First-principles data

DFT-PBEsol run on BiSb3Se2Te4, sheet, +1% uniaxial strain along the shortest lattice vector finished: electron affinity = 4.51 eV
DFT-PBE run on Zr2Hf2S3Se5, sheet finished: electron affinity = 5.13 eV